## Pbcn HfO₂ (011) slab in vacuum (3 cation layers), clean slab, indexed to a 4.9 × 5.7 × 5.2 Å bulk cell
r2SCAN+rVV10 results
remark: not checked against measurements; it may have no barrier to the lower form; only metastable
avg. cation Bader charge, cation layer no. 1 from higher-vacuum-level surface: 2.54 e
avg. cation Bader charge, cation layer no. 2 from higher-vacuum-level surface: 2.60 e
avg. cation Bader charge, cation layer no. 3 from higher-vacuum-level surface: 2.50 e